amorphous In-Zn-O with In:Zn = 2:1, In atom (bonded to 5 O; 3.20 Å from the defect) at an O vacancy (charge +2; the missing O was bonded to 3 In; nearest metals In at 1.9 Å, In at 2.2 Å, In at 2.5 Å, In at 3.0 Å and In at 3.2 Å); r²SCAN (remark: such values missed their lab check, which had only other elements; a learned potential made the glass); ¹¹⁵In C_Q 341 MHz; η (EFG) 0.27